At the r²SCAN+rVV10 level, the etch step F2(g) → F (on a further Si and a further Si) + F (on a further Si), with the surface's Si-Si parted (the first reaction of F2 near the Si-Ge back bond of (*Ge)SiF3; once the site has reacted with 2 F2; Ge in place of two of the site's Si neighbours) on F-terminated Si(100)-(2×1), one F per dimer atom (cell area 1.18 nm²) (remark: not checked against measurements) shows an adsorption energy before reaction (negative if bound) of -0.18 eV and a reaction energy (from the separated reactants to the product) of -5.83 eV.